Simulation summary

Compound & System & Method & Remark & Result \\
\hline
bare Co(0001) & ordered monolayer of the amine C18H39N (R-NH2 → RNH2*, R = octadecyl), 5.44 molecules per nm², 2 per cell & optB88-vdW on rev-vdW-DF2 geometries & not checked against measurements; noisy by about 0.05 eV & work function of the surface without the monolayer 5.24 eV \\
amorphous In-Ga-Zn-O (In:Ga:Zn = 10:1:1) & In atom (bonded to 6 O; 3.27 Å from the defect) at interstitial H (charge +1; as a hydroxyl; nearest metals In at 2.6 Å, In at 2.7 Å, In at 2.7 Å, Ga at 2.9 Å and In at 3.0 Å) & DFT (r2SCAN) & not checked against measurements; a learned potential made the glass; without the cell's charged background, about 0.2 eV higher per unit of positive charge; with the core hole its sign may differ & initial-state In 1s core-level binding energy shift relative to the In average in the defect-free film -0.07 eV; initial-state indium 1s core-electron binding energy minus that of the same atom without the defect 0.07 eV \\